amorphous Si3N4 with 4.3 NH2 and 4.3 NH per nm², reaction [C2H4S2]H* + MoCl5 → [C2H4S2]MoCl4* + HCl at a full inhibitor layer of 1,2-ethanedithiol (bound by ethanedithiol + NH2* → C2H5S2* + NH3; 3.4 per nm²), less one molecule per cell,, 1.16 nm² cell, gas at 10 Pa / transition-state theory on optB88-vdW//r2SCAN+rVV10 (remark: not checked against measurements; its edge-sharing tetrahedra may be unusually reactive; one patch of a glass that a learned potential made; the reference layer relaxed to a lower form; the slab has a lower form; with estimated vibrations) / log10 of the site-normalized net reaction rate in s⁻¹ at 250 °C, with competing channels neglected: 4.1 / log10 of the site-normalized net reaction rate in s⁻¹ at 400 °C, with competing channels neglected: 4.0 / log10 of the site-normalized net reaction rate in s⁻¹ at 550 °C, with competing channels neglected: 3.6
N2H4/(2×1)-O/W(110) with half a monolayer of threefold-site O, molecular adsorption, coverage 0.88 nm⁻² / RPBE / shortest adsorbate–surface N–W distance: 2.35 Å
Sr4Hf3O10 (space group P21/c) / DD-PBE0 on r2SCAN+rVV10 geometries (remark: the Ruddlesden-Popper cell can't hold tilts that may lower it) / calculated VBM–CBM gap: 6.43 eV
Zr in place of one Sc atom 0.2 Å below the Al/Sc-terminated Al3Sc(111) surface / RPBE on rescaled rev-vdW-DF2 geometries (remark: the same calculation in rev-vdW-DF2 missed its lab check on pure metals) / substitution energy E_sub (Zr on the Sc site, elemental solid reference states): -0.27 eV / energy change on moving the impurity to this site from an equivalent site 4.9 Å below the surface: -0.03 eV
RuAl (space group Pm-3m), suspended (111)-oriented film, 0.78 nm in thickness,, 9-atomic-layer slab, Al termination on both surfaces, ordered H overlayer adsorbed on the upper one at a coverage of 6.5 atoms/nm² / r²SCAN / vertical distance of hydrogen above the slab's uppermost atom: 0.89 Å / smallest H adatom–Ru nearest-neighbour separation: 1.68 Å / smallest H adatom–Al nearest-neighbour separation: 2.02 Å
the gas-phase dissociative electron attachment e⁻ + tBuOH → (CH3)2COH + CH3⁻, parent molecule: tert-butanol / r2SCAN-D4//ωB97X-D3(BJ) (remark: not checked against measurements) / thermochemical reaction threshold ΔE(0 K): 3.33 eV
gaseous GaH(PH3)⁻, doublet, anion of: hydrido(phosphine)gallium / ωB97X-D3(BJ) / zero-point vibrational energy (ZPVE): 0.802 eV / lowest harmonic vibrational frequency: 161 1/cm / ω_max (harmonic): 2423 1/cm
Al2O3-covered, indium-terminated InP(001), Al atom (bonded to 5 O at 1.80 to 1.91 Å; 5.5 Å into the amorphous Al2O3 from the interface) in a stack / HSE06 ΔSCF (remark: atoms' shifts narrowly missed their lab check; one small model of the interface; the frozen core made Al's shifts 12% off in test molecules) / Al 2p CLS vs. mean BE inside a-Al2O3: 0.00 eV